Calculated properties

Within DFT (r2SCAN), Ca2Rh4AuSb3 in P-4m2, No. 115 is found to have a compression modulus of 112 GPa.
Within DFT (r2SCAN), SrYAuS3 in Cmcm is found to have a compression modulus of 60 GPa.
MgInRhO4 in P4_122, No. 91 was studied in DFT (r2SCAN), where its compression modulus equals 177 GPa.
Ni2ZnGe in P4/mmm, No. 123 was studied in DFT (r2SCAN), where its compression modulus equals 174 GPa.
Pr2Pt2In in P4/mbm, No. 127 was studied in DFT (r2SCAN), where its compression modulus equals 94 GPa.
Cs2Pt3S4 in Fmmm was studied in r2SCAN+rVV10, where its compression modulus equals 32 GPa.
thulium nickel borocarbide (TmNi2B2C) in I4/mmm, No. 139 was studied in DFT (r2SCAN), where its compression modulus equals 202 GPa.
CaAgTi(PO4)3 in R3c, No. 161 was studied in DFT (r2SCAN), where its compression modulus equals 112 GPa.
ZrSnSe4 in Imm2 was studied in r2SCAN+rVV10, where its compression modulus equals 29 GPa.
Mg3TiTa3N8 in R-3m, No. 166 was studied in DFT (r2SCAN), where its compression modulus equals 204 GPa.
Within DFT (r2SCAN), Mg4Ir7Si6 in Im-3m, No. 229 is found to have a compression modulus of 189 GPa.
YScSe3 in C2 was studied in r2SCAN+rVV10, where its compression modulus equals 51 GPa.
Within DFT (r2SCAN), Sr2In3Ge2 in C2/m, No. 12 is found to have a compression modulus of 42 GPa.
ZrCo2Ni4 in I4/mmm, No. 139 was studied in DFT (r2SCAN), where its compression modulus equals 195 GPa.
Within DFT (r2SCAN), TaIr2Zn in Pmmm, No. 47 is found to have a compression modulus of 262 GPa.
Within DFT (r2SCAN), BaRhAgGe in P4/nmm, No. 129 is found to have a compression modulus of 54 GPa.